[PBEsol] monoclinic NdO2 (010) in C2/m, 4.0 Å slab: surface energy = 0.92 J/m²
[HISS] triclinic CrFe8Ga3 in P1, far configuration: density of states within about 0.4 eV of the Fermi level = 0.277 states/eV per atom, spin polarisation near the Fermi level = -17.68 %, net spin moment of the cell = 44.71 μB, largest spin moment on one atom = 2.995 μB
[PBEsol] orthorhombic Ag2AlSe4Sr in I222: density of states within about 0.2 eV of the Fermi level = 0.309 states/eV per atom
[OFR2] Hf3Ge2 in P4/mbm, Pt substituting for Ge, 1 in 12 (remark: doubtful: it includes the strain energy of another functional's geometry): substitution energy = 0.05 eV
[HISS] tetragonal Pt2SrZr (110) in P4/mmm, 12.0 Å slab: theoretical band gap = 0.00 eV
[OFR2] L12 Pt3Ag in Pm-3m, Re substituting for Ag, 1 in 8: substitution energy = -0.52 eV
[LDA] orthorhombic Au2Cu2InSb in Imm2 (remark: doubtful: it includes the strain energy of another functional's geometry): energy of mixing from Cu4InSb and Au4InSb in the F-43m structure = -18.91 meV/atom
[r²SCAN] monoclinic MnPdTe4 (010) in C2/m, 8.0 Å slab: theoretical band gap = 0.00 eV
[WC] trigonal Co2Ga2Ge (10-10) in P-3m1, 6.8 Å slab: density of states within about 0.2 eV of the Fermi level = 0.802 states/eV per atom
[HISS] In2Ga2Se5Te in Cm, sheet, 1 layer: theoretical smallest direct gap = 1.463 eV
[LAK] orthorhombic GeSi9Sn2 in Pmm2, Al substituting for Si (Al_Si) (site 4 of 9), 1-in-36 replacement: theoretical widest gap near the Fermi level = 0.622 eV, theoretical gap between filled and empty levels = 0.000 eV
[OFR2] monoclinic CoSi (010) in P21/c, 8.7 Å slab: density of states within about 0.2 eV of the Fermi level = 0.552 states/eV per atom
[r²SCAN] monoclinic ClSi15 in Cm, dopant pair: middle (remark: doubtful: it includes the strain energy of another functional's geometry): interaction energy of the pair (negative for attraction) = -2.581 eV
[MACE-MPA-0 (machine-learned potential)] Sc4Mn4SiGe3 in Pm (remark: not the ground state): volume = 16.5 Å³ per atom
[WC] titanite-type CaGe2O5 in C2/c, Mg substituting for Ge (Mg_Ge) (4-fold site), dopant: Mg, 25%: net spin moment of the cell = 2 μB, largest spin moment on one atom = 0.354 μB
[PBEsol] rhombohedral BaCu2Rh in R-3m: density of states within about 0.2 eV of the Fermi level = 0.524 states/eV per atom, mean Fermi velocity = 4.588 10⁵ m/s, shear modulus (Hill average) = 25.25 GPa, Young's modulus (Hill average) = 67.83 GPa, elastic constant C11 = 172.8 GPa, elastic constant C12 = 77.62 GPa
[r²SCAN] Co8Ni2Pt in C2/m: density of states within about 0.4 eV of the Fermi level = 0.850 states/eV per atom, spin polarisation near the Fermi level = -69.80 %, largest spin moment on one atom = 2.034 μB, energy of mixing from Co8Ni3 and Co8Pt3 in the C2/m structure = 6.550 meV/atom
[HSE06] tetragonal AuIn5La in P4/mmm, neutral La on the In site (La_In) (12-fold site), 28 atoms/cell: density of states within about 0.4 eV of the Fermi level = 0.355 states/eV per atom
[PBEsol] orthorhombic Ag2CdS4Si in Pmn21, Nb substituting for Ag (Nb_Ag), 1-in-8 replacement: net spin moment of the cell = 3.926 μB, largest spin moment on one atom = 1.728 μB
[r²SCAN] InGaZnO4 in R3m, Re substituting for Ga, 1 in 4: substitution energy = 4.48 eV
[HSE06] monoclinic Ba2O6SrW (010) in C2/m, 12.0 Å slab: theoretical band gap = 3.88 eV
[PBEsol] Au3O2 in R-3m: volume = 16.0 Å³ per atom
[r2SCAN+SOC] Sc5Sb4Bi in Immm, neutral Sc vacancy (site 1 of 3), 30-atom cell, from the pure elements (remark: doubtful: it includes the strain energy of another functional's geometry): formation energy = 3.69 eV
[PET-MAD-S 1.6 (machine-learned potential)] orthorhombic In2Ir2PdTi3Zn in Amm2: volume = 16.5 Å³ per atom